Computed values

a free-standing (010) slab of polar orthorhombic (Pca21) HfO2 with 6 cation layers (26 Å² surface cell with 2 O chemisorbed on each side in a peroxide configuration, polar along [001]) was studied in HSE06 on r2SCAN+rVV10 geometries (remark: not checked against measurements; the k-mesh can miss a band edge), where its electron affinity from the bulk band edge for the surface with the higher vacuum level equals 4.29 eV and its bulk-based EA of the surface with the lower E_vac equals 2.85 eV.
Within r2SCAN+rVV10, a free-standing (001) slab of polar orthorhombic (Pca21) Hf0.5Zr0.5O2 with 3 cation layers (polar c axis, alternating Hf/Zr planes, 1 × (F⁻ added to the positive face, O → F on the negative face) per 26 Å² surface cell) (remark: not checked against measurements; the k-mesh can miss a band edge) is found to have an EA (bulk band edge, positive polar face) of 2.25 eV and an Eea relative to the bulk conduction-band edge (negatively polarised face) of 3.58 eV.
Within r2SCAN+rVV10, a free-standing (101) slab of polar orthorhombic (Pca21) ZrO2 with 4 cation layers (polarization along the c axis, (1×2) surface cell, 1 O²⁻ added to the positive side and 1 removed from the negative side per 74 Å²) (remark: not checked against measurements; it may have no barrier to the lower form; only metastable; the k-mesh can miss a band edge) is found to have an EA (bulk band edge, positive polar face) of 2.46 eV and an Eea relative to the bulk conduction-band edge (negatively polarised face) of 2.50 eV.